Calculated properties

r2SCAN on HSE06 geometries run on monoclinic HfO2 (space group P21/c), interstitial Mo, charge +3, spin 1/2, about C1 symmetry, nucleus: O with 3 Hf at 2.12 to 2.38 Å and 1 Mo at 2.15 Å, 2.15 Å from the atom with the most spin (remark: in a test radical the isotropic part was over 25% off the all-electron value) finished: isotropic part of the ¹⁷O hyperfine tensor = -2.71 MHz, ¹⁷O anisotropic hfi parameter (A∥ − a)/2 = -3.73 MHz
HSE06 run on low quartz (silicon dioxide), pair made of a Mg-for-Si substitution and an O monovacancy, charge +1, spin 1/2, about C1 symmetry, nucleus: O with 1 Si at 1.57 Å and 1 Mg at 1.80 Å, 2.82 Å from the atom with the most spin (remark: HSE06, which gave the structure, may spread the hole too far) finished: isotropic part of the ¹⁷O hyperfine tensor = -12.4 MHz, ¹⁷O anisotropic hfi parameter (A∥ − a)/2 = -8.56 MHz, e²qQ/h for ¹⁷O = -2.44 MHz, asymmetry parameter η = 0.04, Voronoi atomic spin population ρ = 0.051 electrons, net s-electron spin within the atom's projector augmented-wave sphere = 0.002 electrons
HSE06 run on α-aluminum oxide, As-for-Al substitution, charge +1, spin 1/2, about C3 symmetry, nucleus: O with 3 Al at 1.87 to 1.99 Å and 1 As at 1.93 Å, 1.93 Å from the atom with the most spin, mean of 3 alike (remark: this charge is never the stable one) finished: isotropic part of the ¹⁷O hyperfine tensor = -105 MHz, ¹⁷O anisotropic hfi parameter (A∥ − a)/2 = -24.4 MHz, e²qQ/h for ¹⁷O = -4.34 MHz, asymmetry parameter η = 0.71, Voronoi atomic spin population ρ = 0.138 electrons, net s-electron spin within the atom's projector augmented-wave sphere = 0.012 electrons